N12 run on Hf4Fe4Ir2Rh2Al3In in Fmm2 finished: formation energy from the elements = -0.72 eV per atom
HSE06 hybrid DFT run on Li2TlICl2 in No. 121 finished: formation energy from the elements = -1.50 eV per atom
r2SCAN meta-GGA run on ordered Sr0.5Ca0.5AgO2 in No. 2 finished: formation energy from the elements = -1.73 eV per atom
PET-MAD-S 1.6 (machine-learned potential) run on Ag3Hg2In3Te2Se6 in No. 1 finished: formation energy from the elements = -0.42 eV per atom
DFT-LDA run on Ti5ZnGa2 in No. 139 (remark: doubtful: it includes the strain energy of another functional's geometry) finished: formation energy from the elements = -0.33 eV per atom
MS-B86bl run on Y3Pd3Si2Ge in No. 189 (remark: doubtful: it includes the strain energy of another functional's geometry) finished: formation energy from the elements = -0.98 eV per atom
HSE06 hybrid DFT run on Ca2Pt2Sn in No. 71 (remark: doubtful: it includes the strain energy of another functional's geometry) finished: formation energy from the elements = -1.00 eV per atom
HSE06 hybrid DFT run on AgZn2AlSe4 in I-42m finished: formation energy from the elements = -0.81 eV per atom
r²SCAN-L run on SrMg4AgZn2 in R-3m (remark: doubtful: it includes the strain energy of another functional's geometry) finished: formation energy from the elements = -0.07 eV per atom
r2SCAN meta-GGA run on BeZn3SeTe3 in Cm finished: formation energy from the elements = -0.58 eV per atom
PET-OMat-S (machine-learned potential) run on CsCaInBr6 in No. 149 finished: formation energy from the elements = -1.63 eV per atom
r2SCAN meta-GGA run on HfAgZn in No. 189 finished: formation energy from the elements = -0.05 eV per atom